Simulation summary

- hydrogenated amorphous silicon carbonitride (SiCN:H) with 39% H (modelled as Si36N22C28H54), reaction Si-CH3 + NH3 → Si-NH2 + CH4 of one molecule with one Si-CH3 bond, at one 1.87 Å bond picked as typical, with the attacked Si bonded to 1 N and 3 C, and the leaving C to 3 H and 1 Si at angles of 105°, 113° and 116° to the bond, with the molecule beside it, before it reacts: r2SCAN+rVV10 (remark: the glass is a bond-switching model) Si–C distance for the scissile bond (attacked to departing atom) 1.95 Å, Si–N distance (attacked atom to the molecule's N) 1.90 Å, distance between the N of the molecule and the transferred H 1.02 Å, interatomic distance between the departing C and the migrating H 2.38 Å
- p-OSG (SiCOH) with 2 CH3 per 3 Si (cell composition Si₂₇C₁₈O₄₅H₅₄), reaction Si-CH3 + H2O → Si-OH + CH4 of one molecule with one Si-CH3 bond, pre-reaction complex at one representative 1.84 Å Si–C bond, attacked Si coordinated by 3 O and 1 C, leaving C by 3 H and 1 Si at 110°, 111° and 111° to that bond: r2SCAN+rVV10 (remark: the glass is a bond-switching model) Si–C distance for the scissile bond (attacked to departing atom) 1.83 Å, Si–O distance (attacked atom to the molecule's O) 3.42 Å, distance between the O of the molecule and the transferred H 0.97 Å, interatomic distance between the departing C and the migrating H 3.80 Å
- hydrogenated amorphous silicon carbide (SiC:H) with 42% H (modelled as Si40C44H60), reaction Si-C + HF → Si-F + H-C of one molecule with one Si-C bond, at one 1.95 Å bond picked as typical, with the attacked Si bonded to 1 H and 3 C, and the leaving C to 4 Si at angles of 108°, 109° and 110° to the bond, with the molecule beside it, before it reacts: r2SCAN+rVV10 (remark: the glass is a bond-switching model) Si–C distance for the scissile bond (attacked to departing atom) 1.93 Å, Si–F distance (attacked atom to the molecule's F) 3.69 Å, distance between the F of the molecule and the transferred H 0.96 Å, interatomic distance between the departing C and the migrating H 3.81 Å
- a-SiBCN (8 at.% H, Si₂₈B₂₄N₅₄C₈H₁₀ supercell), reaction Si-C + HBr → Si-Br + H-C of one molecule with one Si-C bond, one reaction site chosen for a low transition state (1.93 Å bond, attacked Si with 3 N and 1 C nearest neighbors, leaving C with 2 B and 2 Si at 95°, 112° and 129° to the bond), evaluated in the pre-reaction complex: r2SCAN+rVV10 (remark: the glass is a bond-switching model) Si–C distance for the scissile bond (attacked to departing atom) 1.93 Å, Si–Br distance (attacked atom to the molecule's Br) 5.61 Å, distance between the Br of the molecule and the transferred H 1.46 Å, interatomic distance between the departing C and the migrating H 4.13 Å